First-principles data

Calculations on W at the coincidence interface of Cu(111) with Ti-terminated TiN(111) (one solute atom per 0.66 nm², matched at 4:3 surface cells, rotated by 30°, TiN strained by -2.4% and -2.4%) with PBEsol (remark: the same calculation in r2SCAN missed its lab check; an idealized interface, with no sites tried inside the TiN; the conductor would break within itself first) yield a Δ(2γ_int) per solute atom in the Rice-Wang model, solute on the TiN fracture surface (negative = embrittling) of 1.80 eV.
With RPBE, we obtain for V impurity at the bcc-Mo Σ19(116)[1-10] STGB (one solute per 0.61 nm² of boundary area) (remark: only its sign in r2SCAN was checked against measurements) a Rice-Wang ΔW_sep per solute, no solute migration to a better surface site after cleavage (< 0 embrittling) of 0.48 eV.
Calculations on Pd at the coincidence interface of Ru(0001) with bcc Ta(110) (one solute atom per 0.76 nm², matched at 6:5 surface cells, rotated by 19.5°, Ta strained by 0.2% and -1.8%) with r2SCAN (remark: this method missed its lab check; an idealized interface, with no sites tried inside the Ta; the conductor would break within itself first) yield a solute-induced change in the work of separation per solute atom in the Rice-Wang model, solute on the Ru side after fracture (negative = embrittling) of -0.39 eV and a Δ(2γ_int), solute on the Ru fracture surface of -0.08 J/m².
With rev-vdW-DF2, we obtain for Ru on the Co sublattice at the coincidence-matched interface of Si-terminated CoSi2(111) and bilayer graphene (interfacial area of 1.10 nm² per solute, 3:7 surface-cell matching, rotated 10.9°, strains of 0.1% and 0.1% applied to the graphene) (remark: the same calculation in r2SCAN missed its lab check; an idealized interface, with no sites tried inside the graphene) a Δ(2γ_int) per solute atom in the Rice-Wang model, solute on the CoSi2 fracture surface (negative = embrittling) of 0.00 eV.
With RPBE, we obtain for the Mo_Ni substitutional defect at the NiAl(110)/Ru(0001) coincidence-lattice interface (Γ = 1/0.93 atoms/nm², 8:15 interface supercell, twisted by 30°, Ru lattice strained -0.2% and -2.2%) (remark: the same calculation in r2SCAN missed its lab check; an idealized interface, with no sites tried inside the Ru; the conductor would break within itself first) a solute-induced change in the work of separation per solute atom in the Rice-Wang model, solute on the Ru side after fracture (negative = embrittling) of 1.09 eV.
With PBEsol, we obtain for P replacing Co at the Σ11 (113)[1-10] STGB in fluorite-structure CoSi2 (one solute per 0.94 nm² of boundary area) (remark: not checked against measurements; the fracture surfaces are metastable) a Rice-Wang ΔW_sep per solute, no solute migration to a better surface site after cleavage (< 0 embrittling) of -0.70 eV.
Calculations on In segregant at the coincidence interface between Mo(110) and β-Si3N4(0001) (1 solute per 1.05 nm², 15:2 surface unit cell match, twist angle 19.5°, Si3N4 strain 3.6% and 1.5%) with RPBE (remark: the same calculation in r2SCAN missed its lab check; an idealized interface, with no sites tried inside the Si3N4; the fracture surfaces are metastable) yield a solute-induced change in the work of separation per solute atom in the Rice-Wang model, solute on the Mo side after fracture (negative = embrittling) of -1.09 eV.
With RPBE, we obtain for Sn at the Σ7 (321)[-111] symmetric tilt grain boundary in fcc Ir (one solute atom per 0.83 nm²) (remark: only its sign in r2SCAN was checked against measurements) a Rice-Wang ΔW_sep per solute, no solute migration to a better surface site after cleavage (< 0 embrittling) of -1.56 eV.
Calculations on S_Ni at the NiAl(110)/α-quartz SiO2(0001) coincidence interface with O-terminated SiO2 (1 solute per 1.74 nm², 15:8 surface unit cell match, twist angle 30°, SiO2 strain 2.9% and 0.8%) with RPBE (remark: the same calculation in r2SCAN missed its lab check; an idealized interface, with no sites tried inside the SiO2; the partner has distorted; the fracture surfaces are metastable; a lower, rearranged form isn't counted; the conductor would break within itself first; the bare oxygen-rich face may have a lower form) yield a Δ(2γ_int) per solute atom in the Rice-Wang model, solute on the NiAl fracture surface (negative = embrittling) of -1.01 eV.
With r2SCAN, we obtain for C-for-Si substitution at the CSL interface of tetragonal MoSi2(110) and WC-type TaN(0001) (Ta-terminated) (1 solute per 0.71 nm², 4:9 surface unit cell match, twist angle 0.1°, TaN strain 2.8% and 2.5%) (remark: this method missed its lab check; an idealized interface, with no sites tried inside the TaN; the host has moments that may be an artifact; the conductor would break within itself first) a Δ(2γ_int) per solute atom in the Rice-Wang model, solute on the MoSi2 fracture surface (negative = embrittling) of 1.06 eV and a change in ideal work of separation per unit area on solute segregation, solute remaining on the MoSi2 surface of 0.24 J/m².
With PBEsol, we obtain for Ta replacing Sc at the Σ3 (112) symmetric tilt boundary about [1-10] in Cu3Au-type Al3Sc (one solute per 1.64 nm² of boundary area) (remark: not checked against measurements; the cut leaves faces that lie above the crystal's plain ones) a Δ(2γ_int) per solute atom in the Rice-Wang model, solute at its most stable site on either fracture surface (negative = embrittling) of -0.03 eV.
With PBEsol, we obtain for silver atom replacing nickel at the Σ3 [1-10](111) symmetric tilt grain boundary in NiAl of CsCl type (one solute per 0.57 nm² of boundary area) (remark: not checked against measurements; the fracture surfaces are metastable) a Δ(2γ_int) per solute atom in the Rice-Wang model, solute at its most stable site on either fracture surface (negative = embrittling) of -1.33 eV.
Calculations on interfacial Si in the Mo(110)/two-layer graphene coincidence supercell (interfacial area of 1.12 nm² per solute, 16:22 surface-cell matching, rotated 6.2°, strains of -0.1% and -2.6% applied to the graphene) with r2SCAN+rVV10 (remark: the same calculation in r2SCAN missed its lab check; an idealized interface, with no sites tried inside the graphene) yield a solute-induced change in the work of separation per solute atom in the Rice-Wang model, solute on the Mo side after fracture (negative = embrittling) of -0.19 eV and a Δ(2γ_int), solute on the Mo fracture surface of -0.03 J/m².
With PBEsol, we obtain for C substituting for Si at the coincidence interface of Si-terminated NiSi2(111) with N-terminated TiN(111) (one solute atom per 0.88 nm², matched at 7:12 surface cells, rotated by 10.9°, TiN strained by -2.8% and -2.8%) (remark: the same calculation in r2SCAN missed its lab check; an idealized interface, with no sites tried inside the TiN; the fracture surfaces are metastable; the conductor would break within itself first) a Δ(2γ_int) per solute atom in the Rice-Wang model, solute on the NiSi2 fracture surface (negative = embrittling) of -1.21 eV.
Calculations on Ar at the coincidence interface of Mo(110) with TiN(001) (one solute atom per 0.84 nm², matched at 12:10 surface cells, rotated by 26.2°, TiN strained by -1.9% and -4.1%) with r2SCAN (remark: this method missed its lab check; an idealized interface, with no sites tried inside the TiN; the fracture surfaces are metastable) yield a Δ(2γ_int) per solute atom in the Rice-Wang model, solute on the TiN fracture surface (negative = embrittling) of -5.07 eV and a change in ideal work of separation per unit area on solute segregation, solute remaining on the TiN surface of -0.96 J/m².
With r2SCAN, we obtain for In at the Σ7 (321)[-111] symmetric tilt grain boundary in fcc Cu (one solute atom per 0.96 nm²) (remark: only its sign was checked against measurements) a Rice-Wang ΔW_sep per solute, no solute migration to a better surface site after cleavage (< 0 embrittling) of -0.43 eV and a W_sep(segregated) − W_sep(clean), as-cleaved solute position of -0.07 J/m².
With r2SCAN+rVV10, we obtain for As substituting for Si at the coincidence interface of B20 CoSi(001) with two sheets of graphene (one solute atom per 0.77 nm², matched at 4:15 surface cells, rotated by 15°, graphene strained by 0.8% and -3%) (remark: the same calculation in r2SCAN missed its lab check; an idealized interface, with no sites tried inside the graphene; r2SCAN probably overstates its magnetism; may not be fully relaxed; the host has moments that may be an artifact; the interface was relaxed in a higher electronic state) a Δ(2γ_int) per solute atom in the Rice-Wang model, solute on the CoSi fracture surface (negative = embrittling) of -0.10 eV and a change in ideal work of separation per unit area on solute segregation, solute remaining on the CoSi surface of -0.02 J/m².
With PBEsol, we obtain for interfacial Ge in the coincidence cell of Cu(111) on Ta-terminated trigonal Ta2N(0001) (1 solute per 0.72 nm², 13:9 surface unit cell match, twist angle 13.9°, Ta2N strain -1.2% and -1.2%) (remark: the same calculation in r2SCAN missed its lab check; an idealized interface, with no sites tried inside the Ta2N; the conductor would break within itself first) a solute-induced change in the work of separation per solute atom in the Rice-Wang model, solute on the Cu side after fracture (negative = embrittling) of -0.47 eV.
With PBEsol, we obtain for Al substituting for Ti at the Σ5 (210)[001] symmetric tilt grain boundary in rock-salt TiN (one solute atom per 0.80 nm²) (remark: not checked against measurements) a Δ(2γ_int) per solute atom in the Rice-Wang model, solute at its most stable site on either fracture surface (negative = embrittling) of 0.01 eV.
Calculations on the Cu_Sc substitutional defect at the Al3Sc(111)/Ti(0001) coincidence-lattice interface (Γ = 1/0.87 atoms/nm², 1:4 interface supercell, twisted by 0°, Ti lattice strained -1.6% and -1.6%) with PBEsol (remark: the same calculation in r2SCAN missed its lab check; an idealized interface, with no sites tried inside the Ti; the conductor would break within itself first) yield a solute-induced change in the work of separation per solute atom in the Rice-Wang model, solute on the Ti side after fracture (negative = embrittling) of 1.31 eV.
With PBEsol, we obtain for S at the Σ11 (113)[1-10] symmetric tilt grain boundary of fcc Au (one solute per 0.71 nm² of boundary area) (remark: only its sign in r2SCAN was checked against measurements) a Δ(2γ_int) per solute atom in the Rice-Wang model, solute at its most stable site on either fracture surface (negative = embrittling) of -1.69 eV.
With PBEsol, we obtain for indium segregated at the Cu(111)∥N-terminated wz-AlN(000-1) coincidence interface (1 solute per 0.72 nm², 13:9 surface unit cell match, twist angle 13.9°, AlN strain -2.2% and -2.2%) (remark: the same calculation in r2SCAN missed its lab check; an idealized interface, with no sites tried inside the AlN; the cell's two interfaces act on each other across the thin layer; the fracture surfaces are metastable; the conductor would break within itself first) a solute-induced change in the work of separation per solute atom in the Rice-Wang model, solute on the Cu side after fracture (negative = embrittling) of -0.46 eV.
With r2SCAN, we obtain for F at the Σ5 symmetric tilt grain boundary on the (310) plane with [001] tilt axis in fcc Al (one solute per 1.01 nm² of boundary area) (remark: only its sign was checked against measurements) a Δ(2γ_int) per solute atom in the Rice-Wang model, solute at its most stable site on either fracture surface (negative = embrittling) of -1.38 eV and a ΔW_sep (solute at its lowest-energy fracture-surface site) of -0.22 J/m².
Calculations on niobium at the coincidence interface joining Cu(111) to bcc Ta(110) (Γ = 1/0.78 atoms/nm², 14:10 interface supercell, twisted by 10.2°, Ta lattice strained 3.1% and -2.7%) with RPBE (remark: the same calculation in r2SCAN missed its lab check; an idealized interface, with no sites tried inside the Ta; the conductor would break within itself first) yield a solute-induced change in the work of separation per solute atom in the Rice-Wang model, solute on the Ta side after fracture (negative = embrittling) of 0.91 eV.
With r2SCAN, we obtain for Te at the coincidence interface of Cu(111) with β-Si3N4(0001) (one solute atom per 0.50 nm², matched at 9:1 surface cells, rotated by 0°, Si3N4 strained by -0.3% and -0.3%) (remark: this method missed its lab check; an idealized interface, with no sites tried inside the Si3N4; the conductor would break within itself first; the fracture surfaces are metastable; holds only for this coverage, as the guest rebuilds the face; includes a transfer of charge that parted faces wouldn't have) a Δ(2γ_int) per solute atom in the Rice-Wang model, solute on the Si3N4 fracture surface (negative = embrittling) of -1.11 eV and a change in ideal work of separation per unit area on solute segregation, solute remaining on the Si3N4 surface of -0.36 J/m².
Calculations on Re segregant at the Ta-terminated Cu(111)/WC-type TaN(0001) coincidence interface (1 solute per 0.66 nm², 4:3 surface unit cell match, twist angle 30°, TaN strain -0.6% and -0.6%) with RPBE (remark: the same calculation in r2SCAN missed its lab check; an idealized interface, with no sites tried inside the TaN; the conductor would break within itself first) yield a solute-induced change in the work of separation per solute atom in the Rice-Wang model, solute on the Cu side after fracture (negative = embrittling) of 1.43 eV.
Calculations on Ti_Al at the RuAl(110)/α-quartz SiO2(0001) coincidence interface with O-terminated SiO2 (1 solute per 1.26 nm², 10:6 surface unit cell match, twist angle 0°, SiO2 strain 1.1% and -1%) with PBEsol (remark: the same calculation in r2SCAN missed its lab check; an idealized interface, with no sites tried inside the SiO2; the partner has distorted; the interface was relaxed in a higher electronic state; the conductor would break within itself first; the fracture surfaces are metastable; the bare oxygen-rich face may have a lower form) yield a Δ(2γ_int) per solute atom in the Rice-Wang model, solute on the RuAl fracture surface (negative = embrittling) of 0.47 eV.
Calculations on the Mg-doped (11-22)[1-100] symmetric tilt GB in hcp Ru (one solute per 0.95 nm² of boundary area) with RPBE (remark: only its sign in r2SCAN was checked against measurements) yield a Δ(2γ_int) per solute atom in the Rice-Wang model, solute at its most stable site on either fracture surface (negative = embrittling) of -1.44 eV.
Calculations on Al substituting for Co at the coincidence interface of B20 CoSi(001) with Ti-terminated TiN(111) (1 solute per 1.15 nm², 6:15 surface unit cell match, twist angle 0°, TiN strain 1.5% and -2.4%) with RPBE (remark: the same calculation in r2SCAN missed its lab check; an idealized interface, with no sites tried inside the TiN; the interface was relaxed in a higher electronic state; the conductor would break within itself first) yield a Δ(2γ_int) per solute atom in the Rice-Wang model, solute on the TiN fracture surface (negative = embrittling) of 1.03 eV.
With PBEsol, we obtain for W substitution for Cu at the (112)[1-10] symmetric tilt GB in CuAl2 (θ phase) (one solute per 0.83 nm² of boundary area) (remark: not checked against measurements; the fracture surfaces are metastable) a Rice-Wang ΔW_sep per solute, no solute migration to a better surface site after cleavage (< 0 embrittling) of 1.08 eV.
With r2SCAN, we obtain for In at the coincidence interface of Mo(110) with Si-terminated 3C-SiC(111) (one solute atom per 0.84 nm², matched at 6:5 surface cells, rotated by 19.5°, SiC strained by 2.3% and 0.2%) (remark: this method missed its lab check; an idealized interface, with no sites tried inside the SiC; includes a transfer of charge that parted faces wouldn't have) a Δ(2γ_int) per solute atom in the Rice-Wang model, solute on the SiC fracture surface (negative = embrittling) of -2.10 eV and a change in ideal work of separation per unit area on solute segregation, solute remaining on the SiC surface of -0.40 J/m².
Calculations on Ru segregated at the Σ9 (114)[1-10] symmetric tilt grain boundary in bcc W (one solute per 0.85 nm² of boundary area) with r2SCAN (remark: only its sign was checked against measurements) yield a Δ(2γ_int) per solute atom in the Rice-Wang model, solute at its most stable site on either fracture surface (negative = embrittling) of -0.22 eV and a ΔW_sep (solute at its lowest-energy fracture-surface site) of -0.04 J/m².